amorphous Si40C44H60 (SiC:H, [H] = 42 at.%), reaction Si-C + H2 → Si-H + H-C of one molecule with one Si-C bond, attack at Si in 4-fold C coordination, breaking a typical 1.88 Å bond to C, which has 2 H and 2 Si nearest neighbors and bond angles of 107°, 108° and 111° with that bond by PBE0-D3(BJ) on r2SCAN+rVV10 geometries (remark: the same calculation in r2SCAN+rVV10 missed its lab check on reaction energies; the glass is a bond-switching model) -> reaction energy relative to the gas-phase molecule and the pristine glass (negative = exothermic) 0.94 eV
W(CH3)Br* dissociation into WBr* and CH3* on W(110) by optB88-vdW//rev-vdW-DF2 (remark: this method puts whole depositions too far uphill) -> ΔEr (each adsorbed species calculated separately) 0.20 eV
Cu(111) (clean surface), reaction Hf(NMe2)4 → C8H23HfN4* + H* (by C-H scission; Hf(NMe2)4 = tetrakis(dimethylamido)hafnium) at a full inhibitor layer of butanethiol (bound by BuSH → C4H9S* + ½ H2; 6.1 per nm²), less one molecule per cell,, in-plane cell area 1.48 nm² by rev-vdW-DF2//r2SCAN+rVV10 (remark: not checked against measurements; a product has no bond to the surface, and might desorb) -> E(adsorbed products) − E(separated reactants) 0.85 eV
hydroxylated monoclinic ZrO2(-111) with 4.5 bridging OH nm⁻², reaction O-H* + RuCp2 → O-Ru(C5H5)* + CpH (RuCp2 = bis(cyclopentadienyl)ruthenium), in-plane cell area 1.33 nm² by ωB97M-V//r2SCAN+rVV10 (remark: not checked against measurements) -> E(adsorbed products) − E(separated reactants) 0.64 eV, reaction energy to the fully separated products, referenced to the separated reactants 2.23 eV, overall reaction energy, separated reactants to separated products (annealed surface) 0.94 eV, product desorption energy 1.59 eV
RhCl* + * → Rh* + Cl* on Rh(111), with * a surface site by optB88-vdW//rev-vdW-DF2 (remark: this method puts whole depositions too far uphill) -> ΔEr (each adsorbed species calculated separately) 0.03 eV
elementary step SiH2I2* → SiH2I* + I* on Si-terminated MoSi2(10-11) (hexagonal phase) by RPBE//rev-vdW-DF2 (remark: not checked against measurements; the surface itself rearranges) -> ΔEr (each adsorbed species calculated separately) -0.86 eV
amorphous SiO2 surface bearing 4.1 OH groups per nm², reaction O-H* + MoO2Cl2 → O-MoO2Cl* + HCl at a full inhibitor layer of butyltrihydroxysilane (bound by Si(nBu)(OH)3 + H* → SiC4H11O2* + H2O; 2.8 per nm²), in-plane cell area 1.45 nm² by ωB97M-V//r2SCAN+rVV10 (remark: not checked against measurements; one patch of a glass that a learned potential made; the slab has a lower form) -> E(adsorbed products) − E(separated reactants) 0.09 eV
the reaction cyclo[CCCH(O)CHCHCH]* + O* → cyclo[CCCCH(O)CHCH]* + OH* on Mo(321) by optB88-vdW//rev-vdW-DF2 (remark: not checked against measurements) -> ΔEr (each adsorbed species calculated separately) 0.85 eV
reaction Ta((CH3)3CN)(N(CH3)2)3* → Ta((CH3)3CN)(CH3NCH2)(N(CH3)2)2* + H* on Si-terminated TaSi2(10-12) by optB88-vdW//rev-vdW-DF2 (remark: this method puts whole depositions too far uphill) -> ΔEr (each adsorbed species calculated separately) -0.10 eV
ALD surface step NH3* + O* → NH2* + OH* on Ru(0001) with 7.9 nm⁻² of preadsorbed O, slab cell with a surface area of 1.02 nm² by r2SCAN+rVV10//rev-vdW-DF2 (remark: not checked against measurements) -> ΔEr (each adsorbed species calculated separately) 0.68 eV
reaction Al(iPr-amd)* → Al* + iPr-amd* on Al/Co-terminated CoAl(110), iPr-amd: N,N'-diisopropylacetamidinate by r2SCAN+rVV10//rev-vdW-DF2 (remark: this method puts whole depositions too far uphill; the slab's lower magnetic state isn't used) -> ΔEr (each adsorbed species calculated separately) 0.90 eV
decomposition of the NbCl adsorbate to Nb and Cl adatoms on silicon-terminated NbSi2(10-12) by r2SCAN+rVV10//rev-vdW-DF2 (remark: this method puts whole depositions too far uphill; the surface itself rearranges) -> ΔEr (each adsorbed species calculated separately) 0.58 eV
cyclo[C(CH2CH3)(SiCl3)CHCHCHCH](ads) → cyclo[C(CH2CH3)(SiCl2)CHCHCHCH](ads) + Cl(ads) over Si-terminated NiSi2 (111) by optB88-vdW//rev-vdW-DF2 (remark: not checked against measurements) -> ΔEr (each adsorbed species calculated separately) -0.89 eV
Si(111) with every top Si atom bearing a single H, etch step (*Si)SiCl3 → *SiCl + SiCl2(g) (SiCl2 leaving; once the site has reacted with 2 HCl), 1.15 nm² slab cell by HSE06-D3(BJ)//r2SCAN+rVV10 with a ωB97M-V cluster correction (remark: r2SCAN+rVV10 missed its lab check on desorption) -> ΔEr for forming the separated products 1.65 eV, desorption energy (E_des) of the gas-phase product 0.39 eV
the reaction Al(CH3CH(CH2)CH3)F2* → Al(CH3CH(CH2)CH3)F* + F* on Al/Rh-terminated RhAl(110) by rev-vdW-DF2 (remark: this method puts whole depositions too far uphill) -> ΔEr (each adsorbed species calculated separately) 0.63 eV
amorphous Al2O3 surface bearing 7.2 OH groups per nm², reaction FC6H4NH2* → FC6H4NH2 at a full inhibitor layer of FC6H4NH2 (bound by FC6H4NH2 + OH* → C6H5NF* + H2O; 3.6 per nm²), in-plane cell area 1.11 nm² by rev-vdW-DF2//r2SCAN+rVV10 (remark: r2SCAN+rVV10 missed its lab check on layers' densities and losses; one patch of a glass that a learned potential made; the slab has a lower form) -> energy change of reaction, with the gaseous product released from the surface 1.23 eV
hydrogen-passivated germanium (110) surface outside the reaction site, reaction SiH2Cl* + H* → SiH2* + HCl(g) (elimination from an adsorbed fragment; the group's Cl leaves with the other site's H) at two bonded surface atoms (Ge-SiH2Cl and Ge-H), in-plane supercell area 1.36 nm² by HSE06-D3(BJ)//r2SCAN+rVV10 (remark: not checked against measurements) -> reaction energy including product desorption, at the best site found 2.47 eV
Cu2O(100) with 5.6 bridging OH per nm² (a model of copper's native oxide), reaction [C2H3O2]* + Ru(tmm)(CO)3 → [C2H3O2]Ru(tmm)(CO)2* + CO (Ru(tmm)(CO)3 = tricarbonyl(trimethylenemethane)ruthenium) at a full inhibitor layer of acetic acid (bound by AcOH + OH* → C2H3O2* + H2O; 5.6 per nm²), 1.43 nm² cell by r2SCAN+rVV10 (remark: not checked against measurements) -> E(adsorbed products) − E(separated reactants) 0.92 eV
amorphous Si3N4, reaction Si-N + HCl → Si-Cl + H-N of one molecule with one Si-N bond, at one 1.68 Å bond picked as typical, with the attacked Si bonded to 4 N, and the leaving N to 3 Si at angles of 126° and 137° to the bond by r2SCAN on r2SCAN+rVV10 geometries (remark: the same calculation in r2SCAN+rVV10 missed its lab check on reaction energies; a learned potential made the glass; other bonds change too; the molecule splits at another bond first; the attacked bond doesn't fully break) -> reaction energy relative to the gas-phase molecule and the pristine glass (negative = exothermic) 3.92 eV
surface reaction CH2NC_ads → CH2_ads + CN_ads at the Ni/Si-terminated (111) surface of NiSi by r2SCAN+rVV10//rev-vdW-DF2 (remark: not checked against measurements) -> ΔEr (each adsorbed species calculated separately) -0.13 eV
the reaction CH2* → CH* + H* on Al/Ni-terminated NiAl(110) by rev-vdW-DF2 (remark: not checked against measurements) -> ΔEr (each adsorbed species calculated separately) -0.35 eV
MoNF5* dissociation to MoF5* and N* on β-Mo2N(001) (Mo/N termination) by optB88-vdW//rev-vdW-DF2 (remark: this method puts whole depositions too far uphill) -> ΔEr (each adsorbed species calculated separately) -1.39 eV
reaction Ti(C6H6)* → Ti(cyclo[CCHCHCHCHCH])* + H* on Al-terminated Al3Ti(110) by optB88-vdW//rev-vdW-DF2 (remark: this method puts whole depositions too far uphill) -> ΔEr (each adsorbed species calculated separately) 0.73 eV
surface reaction CNH(a) → NH(a) + C(a) over Al-terminated CuAl2(001) (θ phase) by RPBE//rev-vdW-DF2 (remark: not checked against measurements) -> ΔEr (each adsorbed species calculated separately) -1.38 eV
H-covered Si(001)-2×1, with one Sn atom just under the site, reaction H* + H* → H2(g) (recombinative desorption) at neighbouring atoms of two dimers in one row (Si-H and Si-H), 2.36 nm² cell by rev-vdW-DF2//r2SCAN+rVV10 (remark: not checked against measurements) -> ΔE to the non-interacting products (reaction energy) 2.25 eV, energy change of reaction up to the adsorbed products 2.18 eV, E_des of the gaseous product 0.07 eV
reaction HI* → H* + I* on Si-terminated HfSi(210) (axes b < c < a) by RPBE//rev-vdW-DF2 (remark: not checked against measurements) -> ΔEr (each adsorbed species calculated separately) -1.24 eV
amorphous HfO2 surface bearing 6.7 OH groups per nm², reaction Hf(OtBu)4 → Hf(OtBu)3* + OtBu* (Hf(OtBu)4 = tetrakis(tert-butoxo)hafnium), in-plane cell area 2.39 nm² by r2SCAN+rVV10 (remark: not checked against measurements; one patch of a glass that a learned potential made) -> reaction energy from the separated reactants to the adsorbed products, with the surface annealed -1.97 eV
surface reaction CNH2_ads → CNH_ads + H_ads on single-crystal Co(0001) by r2SCAN+rVV10//rev-vdW-DF2 (remark: not checked against measurements) -> ΔEr (each adsorbed species calculated separately) 0.07 eV
SiH3F* → SiH3* + F* on the Si-terminated C54-TiSi2(111) surface by RPBE//rev-vdW-DF2 (remark: not checked against measurements) -> ΔEr (each adsorbed species calculated separately) -0.08 eV
surface reaction Ir(CH2CHCH2)3_ads → Ir(CH2CHCH2)2(CH2CCH2)_ads + H_ads on single-crystal Ir(211) by RPBE//rev-vdW-DF2 (remark: this method puts whole depositions too far uphill) -> ΔEr (each adsorbed species calculated separately) -0.82 eV
amorphous Ta2O5 with 4.7 OH per nm², reaction O-[C4H12NSi]* + Hf(NMe2)4 → O-Hf(NMe2)3* + [C4H12NSi]NMe2 (Hf(NMe2)4 = tetrakis(dimethylamido)hafnium) at a full inhibitor layer of bis(dimethylamino)dimethylsilane (bound by SiMe2(NMe2)2 + H* → SiC4H12N* + C2H7N; 3.1 per nm²), less one molecule per cell,, 1.27 nm² cell by r2SCAN+rVV10 (remark: not checked against measurements; one patch of a glass that a learned potential made; other bonds change too; the slab has a lower form) -> E(adsorbed products) − E(separated reactants) 0.06 eV, reaction energy to the fully separated products, referenced to the separated reactants -0.45 eV
elementary step TaNF4* → TaF4* + N* over the nitrogen-terminated (10-11) facet of ε-phase TaN by rev-vdW-DF2 (remark: this method puts whole depositions too far uphill) -> ΔEr (each adsorbed species calculated separately) 0.46 eV